DFT results

| Crystal | Case | Theory | Remark | Initial-state contribution to the mean oxygen 1s binding-energy shift from the same atoms in the absence of the defect [eV] |
|---|---|---|---|---|
| underdense amorphous InGaZnO<sub>4</sub> of density 5.53 g/cm³ | 11 O atoms (those within 4 Å of the defect) at an O vacancy (charge +2; the missing O was bonded to 1 In, 1 Ga and 1 Zn; nearest metals Zn at 2.4 Å, In at 2.5 Å, Ga at 2.7 Å, Zn at 3.0 Å and In at 3.2 Å) | r2SCAN | not checked against measurements; a learned potential made the glass; without the cell's charged background, about 0.2 eV higher per unit of positive charge | 0.13 |